Calculated properties

formula  symmetry  case  theory  remark  result
rhombohedral BrN2O4Pa3  R3m  no spin  DFT-PBE  -  formation energy -2.79 eV/atom
hexagonal LaPd2  P6/mmm  -  DFT-PBE  -  formation energy -0.74 eV/atom
rhombohedral LaPt4Rb  R-3m  (0001) surface plane  r2SCAN+rVV10  -  specific surface energy 0.72 J/m²
Ta2CAs  P63/mmc  -  DFT-r2SCAN  -  particle elongation (Gibbs–Wulff construction) 1; degree of flatness of the equilibrium particle shape 1.16; fractional area of the dominant set of symmetry-equivalent faces on the Wulff polyhedron 60 %; surface energy weighted by Wulff facet area fractions 1.88 J/m²; nanoparticle formation energy (size 5 nm) -0.454 eV/atom; ECS sphericity 0.94
ThCr2Si2-type CeIr2Si2  -  -  DFT-r2SCAN  -  calculated density 11.33 g/cc; E_coh per atom 6.64 eV/atom; Fermi-level density of states 0.55 per eV per atom
Ba8Ge8H3  Cmm2  -  r2SCAN+rVV10  -  formation energy -0.68 eV/atom
Al3BC  P63/mmc  -  r2SCAN+rVV10  -  net spin moment 0.00 Bohr magnetons per atom
monoclinic B2LaRh3  C2/m  (20-1) surface plane  DFT-r2SCAN  -  electron work function 3.67 eV
LaAlSi3  I4mm  no spin  DFT-r2SCAN  -  average volume per atom 19.9 Å3/atom
trigonal BiNaNi2O6  P312  -  r2SCAN+U  -  average volume per atom 13.3 Å3/atom
Pu2Ni3Al  R-3m  -  DFT-r2SCAN  -  net spin moment 0.00 Bohr magnetons per atom
monoclinic B2O5Sn  C2  -  DFT-r2SCAN  -  calculated density 2.80 g/cc; formation energy ΔEcp relative to the most competing phases 170 meV/atom; E_coh per atom 5.85 eV/atom
NbMo (B2) structure at a richness in molybdenum of 1  -  -  DFT-PBE  -  average surface energy γ_avg 2.67 J/m²; work-function variation 318 meV; average surface stress 2.36 N/m
orthorhombic OsPtSi  Pnma  (102) surface plane  DFT-r2SCAN  -  specific surface energy 2.22 J/m²
Mg2Cd2Se3Te grown cation layer first on In2PAs strained by −0.3%, with As–Be pairs incorporated  -  -  VASP (PBE)  positive if it keeps its carrier in the second material  valence band discontinuity 0.914 eV; conduction band edge discontinuity at the interface 0.157 eV
tetragonal yttrium oxybromide  P4/nmm  -  rev-vdW-DF2  -  calculated density 4.99 g/cc; formation energy ΔEcp relative to the most competing phases -96 meV/atom
orthorhombic Ga2NdNi  Cmmm  -  DFT-r2SCAN  -  calculated density 7.53 g/cc; formation energy ΔEcp relative to the most competing phases -21 meV/atom; Fermi-level density of states 0.55 per eV per atom
BaTiF6  R-3m  -  DFT-r2SCAN  -  energy gain on self-trapping of an excess electron 1.37 eV; energy of the self-trapped electron level below the conduction band edge 2.82 eV; activation energy for electron hopping 0.47 eV
Y2PoO2  C2/c  -  DFT-HSE06  -  calculated smallest direct gap 2.04 eV; calculated density 6.97 g/cc; formation energy ΔEcp relative to the most competing phases -109 meV/atom
monoclinic AgBr6K2Y  P21/c  -  r2SCAN+rVV10  -  calculated Eg 3.65 eV
Si–Si dimer with its dangling bonds capped by –H (left) and –CH3 (right) under an applied strain of −0.5%  -  -  DFT-PBE  -  E_strain + E_steric 0.09 eV per dimer; ionization energy 4.06 eV
Hf2Ti5Al13  Pmmm  interstitial H  DFT-r2SCAN  -  H–host binding energy for a single guest atom 0.03 eV; change in cell volume induced by one extra hydrogen atom 1.0 Å³; total magnetic moment of the cell with one extra H atom relative to the pristine cell 0.00 μ_B
rhombohedral Al2GdLaO6  R32  -  DFT-r2SCAN  the magnetic order is undecided  largest atom-resolved magnetic moment 6.88 μ_B; saturation magnetization 0.77 T; energy change from FM to the most stable non-FM ordering 0.0 meV per magnetic atom
Hg2ScTaO6  R-3  -  r2SCAN+rVV10  -  calculated density 9.68 g/cc; formation energy ΔEcp relative to the most competing phases 52 meV/atom; E_coh per atom 5.36 eV/atom